ωB97M-V//r2SCAN+rVV10 predicts that the reaction Hf(OtBu)4 → Hf(OtBu)3* + OtBu* (opening one of the surface's Si-N bonds; Hf(OtBu)4 = tetrakis(tert-butoxo)hafnium) on amorphous Si<sub>3</sub>N<sub>4</sub> with 4.3 × 10¹⁴ F/cm² and 4.3 × 10¹⁴ NH/cm² (cell footprint 1.16 nm²) (remark: not checked against measurements; its edge-sharing tetrahedra may be unusually reactive; one patch of a glass that a learned potential made; the slab has a lower form) has a reaction energy to the adsorbed products, relative to the separated reactants of -1.21 eV.

HSE06-D3(BJ)//r2SCAN+rVV10 gives the reaction Ru(C6H6)(chd·H)* + H2 → RuH(C6H6)* + chd·H2 on amorphous WO3 with 4.1 OH per nm² (a model of tungsten's native oxide), carrying the product of O-H* + Ru(C6H6)(chd) → O-Ru(C6H6)(chd·H)* (cell footprint 1.46 nm²) (remark: not checked against measurements; one patch of a glass that a learned potential made; other bonds change too; the gaseous product is hardly bound there) a reaction energy to the adsorbed products, relative to the separated reactants of 0.10 eV.

HSE06-D3(BJ)//r2SCAN+rVV10 gives the reaction O-H* + HfCp(NMe2)3 → O-Hf(C5H5)(NMe2)2* + HNMe2 (HfCp(NMe2)3 = (cyclopentadienyl)tris(dimethylamido)hafnium) on hydroxylated monoclinic HfO2(-111), with 2.3 terminal OH and 2.3 bridging OH per nm² (1.31 nm² cell) (remark: not checked against measurements) a reaction energy to the adsorbed products, relative to the separated reactants of -1.86 eV, an overall energy change of reaction from isolated reactants to isolated products of -1.13 eV and an E<sub>des</sub> of the gaseous product of 0.73 eV.

r2SCAN+rVV10 gives the reaction [C4H9S]* + WOCl4 → Cl* + [C4H9S]WOCl3 at a full inhibitor layer of butanethiol (bound by BuSH → C4H9S* + ½ H2; 6.1 per nm²) on clean W(110) (cell footprint 1.48 nm²) (remark: not checked against measurements) a reaction energy to the adsorbed products, relative to the separated reactants of 0.27 eV and an overall energy change of reaction from isolated reactants to isolated products of 1.30 eV.

rev-vdW-DF2//r2SCAN+rVV10 gives the reaction Y(MeCp)3 → C18H20Y* + H* (by C-H scission, with the H going to the surface's N; Y(MeCp)3 = tris(methylcyclopentadienyl)yttrium) on bare TiN(100) (1.16 nm² cell) (remark: not checked against measurements) a reaction energy to the adsorbed products, relative to the separated reactants of -0.04 eV.

r2SCAN+rVV10 predicts that the reaction HfCp(NMe2)3 → C11H22HfN3* + H* (by C-H scission; HfCp(NMe2)3 = (cyclopentadienyl)tris(dimethylamido)hafnium) on pristine W-terminated WC(0001) surface (cell footprint 0.88 nm²) (remark: not checked against measurements) has a reaction energy to the adsorbed products, relative to the separated reactants of -5.01 eV.

r2SCAN+rVV10 gives the reaction Hf(NEtMe)4 → Hf(NEtMe)3* + NEtMe* (Hf(NEtMe)4 = tetrakis(ethylmethylamido)hafnium) on bare NiAl(110) slab (cell footprint 0.92 nm²) (remark: not checked against measurements) a reaction energy to the adsorbed products, relative to the separated reactants of -1.89 eV.

r2SCAN+rVV10 gives the reaction N-H* + HfCp(NMe2)3 → N-Hf(NMe2)3* + CpH (HfCp(NMe2)3 = (cyclopentadienyl)tris(dimethylamido)hafnium) on Si(100)-(2×1):NH<sub>2</sub>,H (one pair per dimer, NH<sub>2</sub> confined to one side of the dimer row) (cell footprint 1.18 nm²) (remark: not checked against measurements) a reaction energy to the adsorbed products, relative to the separated reactants of -0.20 eV, an overall energy change of reaction from isolated reactants to isolated products of 0.30 eV, a reaction energy from the separated reactants to the separated products, with the surface annealed of 0.17 eV and an E<sub>des</sub> of the gaseous product of 0.50 eV.

rev-vdW-DF2//r2SCAN+rVV10 gives the reaction Mo(NMe2)3* + H2 → MoH(NMe2)2* + HNMe2 on Cu2O(100) with 5.6 bridging OH per nm² (a model of copper's native oxide), carrying the product of O-H* + Mo(NMe2)4 → O-Mo(NMe2)3* + HNMe2 (1.43 nm² cell) (remark: not checked against measurements; a structure isn't fully relaxed) an overall energy change of reaction from isolated reactants to isolated products of 0.89 eV and an E<sub>des</sub> of the gaseous product of 0.82 eV.

optB88-vdW//r2SCAN+rVV10 gives the reaction O-H* + Hf(NEtMe)4 → O-Hf(NEtMe)3* + HNEtMe (Hf(NEtMe)4 = tetrakis(ethylmethylamido)hafnium) on amorphous InGaZnO<sub>4</sub> surface with an OH density of 6.9 nm⁻² (cell footprint 2.33 nm²) (remark: not checked against measurements; one patch of a glass that a learned potential made; the slab has a lower form) a reaction energy from the separated reactants to the separated products, with the surface annealed of -2.87 eV.

ωB97M-V//r2SCAN+rVV10 predicts that the reaction [C2H3O2]* + MoO2Cl2 → Cl* + [C2H3O2]MoO2Cl* at a full inhibitor layer of acetic acid (bound by AcOH + OH* → C2H3O2* + H2O; 4.1 per nm²) on amorphous MoO<sub>3</sub> with an OH density of 4.1 nm⁻², as a model of native Mo oxide (cell footprint 1.46 nm²) (remark: not checked against measurements; one patch of a glass that a learned potential made; the reference layer relaxed to a lower form) has a reaction energy to the adsorbed products, relative to the separated reactants of -0.98 eV.

r2SCAN+rVV10 predicts that the reaction HfCp(OMe)3 → Hf(C5H5)(OMe)2* + OMe* (HfCp(OMe)3 = (cyclopentadienyl)trimethoxohafnium) at a full inhibitor layer of acetylacetone (enol) (bound by Hacac → C5H7O2* + ½ H2; 2.7 per nm²), less one molecule per cell, on clean Cu(111) (cell footprint 1.48 nm²) (remark: not checked against measurements; the inhibitors move aside, over an unknown barrier) has a reaction energy to the adsorbed products, relative to the separated reactants of -0.41 eV.

r2SCAN+rVV10 gives the reaction O-H* + Mn(iPr-amd)2 → O-Mn(iPr-amd)* + HiPr-amd (Mn(iPr-amd)2 = bis(N,N'-diisopropylacetamidinato)manganese) on methylated amorphous SiO<sub>2</sub> with 2.8 Si-CH<sub>3</sub>/nm² and 1.4 OH/nm² (model of SiOCH) (cell footprint 1.45 nm²) (remark: not checked against measurements; one patch of a glass that a learned potential made; the slab may have a lower form) a reaction energy to the adsorbed products, relative to the separated reactants of -1.98 eV, an overall energy change of reaction from isolated reactants to isolated products of -0.33 eV and an E<sub>des</sub> of the gaseous product of 1.65 eV.

HSE06-D3(BJ)//r2SCAN+rVV10 predicts that the reaction [C8H17O3P]H* + MoO2Cl2 → [C8H17O3P]MoO2Cl* + HCl at a full inhibitor layer of octylphosphonic acid (bound by OctPO3H2 → OctPO3H2*; 4.5 per nm²) on amorphous Al2O3 with 7.2 OH per nm² (1.11 nm² cell) (remark: not checked against measurements; a chelated product may be lower; one patch of a glass that a learned potential made; the reference layer relaxed to a lower form; the slab has a lower form) has an overall energy change of reaction from isolated reactants to isolated products of 1.09 eV.

r2SCAN+rVV10 predicts that the reaction [C4H9O3P]* + HfCl4 → Cl* + [C4H9O3P]HfCl3* at a full inhibitor layer of butylphosphonic acid (bound by BuPO3H2 → PC4H10O3* + H*; 2.8 per nm²), less one molecule per cell, on wurtzite CoO(0001) with 5.7 bridging OH per nm² (a model of cobalt's native oxide) (1.40 nm² cell) (remark: not checked against measurements) has a reaction energy to the adsorbed products, relative to the separated reactants of -2.27 eV.

r2SCAN+rVV10 predicts that the reaction Co(iPr-amd)2 → Co(iPr-amd)* + iPr-amd* (Co(iPr-amd)2 = bis(N,N'-diisopropylacetamidinato)cobalt) on clean Ru(0001) (cell footprint 1.57 nm²) (remark: not checked against measurements) has a reaction energy from the separated reactants to the adsorbed products, with the surface annealed of -4.24 eV.

rev-vdW-DF2//r2SCAN+rVV10 gives the reaction C4H10N* + H2 → BuNH2 + H* at a full inhibitor layer of butylamine (bound by BuNH2 → C4H10N* + ½ H2; 5.9 per nm²) on clean Mo(110) (cell footprint 1.54 nm²) (remark: r2SCAN+rVV10 missed its lab check on layers' densities and losses) a reaction energy to the adsorbed products, relative to the separated reactants of -0.21 eV, an overall energy change of reaction from isolated reactants to isolated products of 0.84 eV and an E<sub>des</sub> of the gaseous product of 1.06 eV.

r2SCAN+rVV10 gives the reaction SiH3Cl → SiH3* + Cl* (opening one of the surface's Si-Ge bonds) on Si<sub>0.5</sub>Ge<sub>0.5</sub>(100)(2×1) at 1 ML Cl coverage (one Cl on each dimer atom) (cell footprint 1.22 nm²) (remark: not checked against measurements; one random arrangement of the alloy) a reaction energy to the adsorbed products, relative to the separated reactants of 1.09 eV.

rev-vdW-DF2//r2SCAN+rVV10 predicts that the reaction Si2H6 → SiH2(SiH3)* + H* on Ge(100)-p(2×2) (bare surface, buckled dimers) (cell footprint 1.28 nm²) (remark: not checked against measurements) has a reaction energy to the adsorbed products, relative to the separated reactants of -1.13 eV.

r2SCAN+rVV10 predicts that the reaction [C4H9O3P]H* + HfCl4 → [C4H9O3P]HfCl3* + HCl at a full inhibitor layer of butylphosphonic acid (bound by BuPO3H2 → PC4H10O3* + ½ H2; 5.2 per nm²), less one molecule per cell, on uncovered cubic TaN(100) in a distorted form (cell footprint 1.54 nm²) (remark: not checked against measurements; the ideal slab's distortion is peculiar to this cell; the reference layer relaxed to a lower form) has an overall energy change of reaction from isolated reactants to isolated products of 0.60 eV.

r2SCAN+rVV10 predicts that the reaction O-[C3H9Si]* + Hf(NMe2)4 → O-Hf(NMe2)3* + [C3H9Si]NMe2 (Hf(NMe2)4 = tetrakis(dimethylamido)hafnium) at a full inhibitor layer of (dimethylamino)trimethylsilane (bound by SiMe3(NMe2) + H* → SiC3H9* + C2H7N; 2.8 per nm²) on (0001)-oriented wurtzite ZnO with a hydroxyl-terminated surface carrying 5.6 bridged OH groups/nm² (cell footprint 1.44 nm²) (remark: not checked against measurements; the polar slab has an unscreened field) has a reaction energy to the adsorbed products, relative to the separated reactants of 1.48 eV.

optB88-vdW//r2SCAN+rVV10 predicts that the reaction MoCl5 → MoCl4* + Cl* at a full inhibitor layer of (dimethylamino)trimethylsilane (bound by SiMe3(NMe2) → SiC5H14N* + ½ H2; 2.0 per nm²) on clean Rh(111) (cell footprint 0.99 nm²) (remark: not checked against measurements; its electronic state is in doubt; r2SCAN+rVV10's magnetism here may be an artefact; the inhibitors move aside, over an unknown barrier) has a reaction energy to the adsorbed products, relative to the separated reactants of -3.05 eV.

rev-vdW-DF2//r2SCAN+rVV10 gives the reaction Ru(tmm)(CO)3 → Ru(tmm)(CO)2* + CO (Ru(tmm)(CO)3 = tricarbonyl(trimethylenemethane)ruthenium) at a full inhibitor layer of acetylacetone (enol) (bound by Hacac + OH* → C5H7O2* + H2O; 2.5 per nm²) on disordered RuO2 layer on Ru(0001), with 3.8 OH per nm² (a model of ruthenium's native oxide) (1.57 nm² cell) (remark: not checked against measurements; its electronic state is in doubt; one patch of a glass that a learned potential made) an overall energy change of reaction from isolated reactants to isolated products of 0.20 eV.

r2SCAN+rVV10 predicts that the reaction MoCl5 → MoCl4* + Cl* at a full inhibitor layer of pyridine (bound by pyridine → C5H4N* + ½ H2; 4.2 per nm²), less one molecule per cell, on clean Pt(111) (cell footprint 1.67 nm²) (remark: not checked against measurements; the inhibitors move aside, over an unknown barrier) has a reaction energy to the adsorbed products, relative to the separated reactants of -2.35 eV.